Computed values

crystal  case  theory  remark  result
β-ZrF4(100)  top Zr atom (originally bonded to 6 F) carrying 3 HCOO (the surface has 3 F fewer), 1.54 nm² cell  r2SCAN+rVV10  -  atomic charge of Zr from Bader analysis 2.89 e; Σq_Bader over the ligands -1.96 e; Δz(Zr), outward positive 0.06 Å; shortest zirconium–surface bond length 2.08 Å; residual coordination number of the Zr atom to the surface 5
F-terminated m-ZrO2(-111) (18.0 F nm⁻²)  top Zr atom (originally bonded to already come out onto the surface, 6.4 Å from its site, and has 6 F) carrying 4 Br (the surface has 4 F fewer), on a reconstructed surface, cell area 1.33 nm²  r2SCAN+rVV10  a state may be metastable; includes a rearrangement of the surface; the surface has many rebuilt forms, and lower ones may exist; the surface is metastable, as it has a lower form  atomic charge of Zr from Bader analysis 2.38 e; Σq_Bader over the ligands -2.19 e; Δz(Zr), outward positive 0.35 Å; shortest zirconium–surface bond length 2.16 Å; residual coordination number of the Zr atom to the surface 2
amorphous-state ZrF4  top Zr atom (originally bonded to 6 F) carrying 1 Cl (the surface has 1 F fewer), in-plane supercell area: 1.39 nm2  r2SCAN+rVV10  one site of one small amorphous model  atomic charge of Zr from Bader analysis 2.79 e; Δz(Zr), outward positive 0.00 Å; shortest zirconium–surface bond length 2.02 Å; residual coordination number of the Zr atom to the surface 5